Computed values

compound & case & theory & remark & result \\
\hline
a 4-atom Cu cluster on α-cristobalite SiO2(101) with 4.9 single silanols per nm² & lowest form found, unreacted with the surface & GGA-PBEsol & the same calculation in r2SCAN+rVV10 missed its lab check; the intact adatom is only metastable; the flat form isn't level & binding energy per atom against isolated adatoms (positive if bound) 1.47 eV \\
cluster of 5 Nb atoms on Rh(111) & lowest form found, unreacted with the surface & RPBE & the same calculation in r2SCAN+rVV10 missed its lab check & binding energy per atom against isolated adatoms (positive if bound) -0.26 eV; energy to detach one atom as an isolated adatom -0.14 eV; energy per atom relative to the bulk metal 0.28 eV; binding energy per atom against free atoms (positive if bound) 6.11 eV; energy to split into adsorbed clusters of 3 and 2 atoms -0.27 eV \\
Sb_3 cluster on W(110) with a 1/2 ML (2×1) O overlayer in threefold hollows & lowest form found, unreacted with the surface & GGA-PBEsol & the same calculation in r2SCAN+rVV10 missed its lab check; a much lower form may have been missed; a cluster changed between flat and heaped in this method & binding energy per atom against isolated adatoms (positive if bound) -0.03 eV; energy to detach one atom as an isolated adatom 0.00 eV; binding energy per atom against free atoms (positive if bound) 3.67 eV \\
In_4 cluster on a 1T-PtSe$_{2}$ monolayer & lowest form found, unreacted with the surface & HSE06+D3(BJ)//r2SCAN+rVV10 & the same calculation in r2SCAN+rVV10 missed its lab check & binding energy per atom against isolated adatoms (positive if bound) 0.22 eV; binding energy per atom against free atoms (positive if bound) 2.05 eV; energy to split into adsorbed clusters of 2 and 2 atoms 0.78 eV \\
cluster of 6 Fe atoms on the bare RuO$_{2}$(110) surface & lowest form found, unreacted with the surface & RPBE & the same calculation in r2SCAN+rVV10 missed its lab check; rests on an intact structure that is metastable against reacting with the surface; the slab's magnetism may be an artefact & binding energy per atom against isolated adatoms (positive if bound) 0.16 eV; energy to detach one atom as an isolated adatom -0.02 eV; energy per atom relative to the bulk metal 0.77 eV; binding energy per atom against free atoms (positive if bound) 3.50 eV; energy to split into adsorbed clusters of 4 and 2 atoms 0.39 eV; energy to split into adsorbed clusters of 3 and 3 atoms 0.41 eV \\
cluster of 4 Pd atoms on the bare TiC(100) surface & lowest form found, unreacted with the surface & RPBE & the same calculation in r2SCAN+rVV10 missed its lab check & binding energy per atom against isolated adatoms (positive if bound) 0.28 eV; energy to detach one atom as an isolated adatom 0.44 eV; binding energy per atom against free atoms (positive if bound) 2.83 eV; energy to split into adsorbed clusters of 2 and 2 atoms 0.48 eV \\
supported cluster of 3 titanium atoms on bare β-Mo$_{2}$N(001) & lowest form found, unreacted with the surface & r2SCAN+rVV10 & this method missed its lab check; the slab's magnetism may be an artefact & binding energy per atom against isolated adatoms (positive if bound) 0.39 eV \\
supported 5-atom Co cluster on hydroxylated m-HfO$_{2}$($\bar{1}$11) bearing 2.3 terminal and 2.3 bridging OH groups per square nanometre & lowest form found, unreacted with the surface & GGA-PBEsol & the same calculation in r2SCAN+rVV10 missed its lab check & binding energy per atom against isolated adatoms (positive if bound) 0.91 eV; energy to detach one atom as an isolated adatom 1.51 eV; energy per atom relative to the bulk metal 2.04 eV; binding energy per atom against free atoms (positive if bound) 3.78 eV \\
Mn_4 cluster on Ru(0001) with a 1/4 ML (2×2) O overlayer in hcp hollow sites & lowest form found, unreacted with the surface & r2SCAN+rVV10 & this method missed its lab check; a larger cell may hold a lower, longer shape; rests on an intact structure that is metastable against reacting with the surface; the slab's magnetism may be an artefact & binding energy per atom against isolated adatoms (positive if bound) 0.22 eV; energy to detach one atom as an isolated adatom 0.18 eV; binding energy per atom against free atoms (positive if bound) 3.44 eV; energy to split into adsorbed clusters of 2 and 2 atoms 0.17 eV \\
Sn_5 cluster on a 1T-SnS$_{2}$ monolayer & lowest form found, unreacted with the surface & GGA-PBEsol & the same calculation in r2SCAN+rVV10 missed its lab check & binding energy per atom against isolated adatoms (positive if bound) 0.09 eV; energy to detach one atom as an isolated adatom 0.07 eV; energy to split into adsorbed clusters of 3 and 2 atoms 0.59 eV \\
cluster of 6 Re atoms on Cu(100) & lowest form found, unreacted with the surface & GGA-PBEsol & the same calculation in r2SCAN+rVV10 missed its lab check & binding energy per atom against isolated adatoms (positive if bound) 2.71 eV; energy to detach one atom as an isolated adatom 3.04 eV; energy per atom relative to the bulk metal 2.12 eV; binding energy per atom against free atoms (positive if bound) 6.67 eV; energy to split into adsorbed clusters of 4 and 2 atoms 2.72 eV; energy to split into adsorbed clusters of 3 and 3 atoms 5.00 eV \\
cluster of 4 Zn atoms on Ta(110) & lowest form found, unreacted with the surface & r2SCAN+rVV10 & this method missed its lab check & binding energy per atom against isolated adatoms (positive if bound) 0.09 eV; energy to detach one atom as an isolated adatom 0.14 eV; energy per atom relative to the bulk metal -0.38 eV; binding energy per atom against free atoms (positive if bound) 2.06 eV; energy to split into adsorbed clusters of 2 and 2 atoms 0.22 eV \\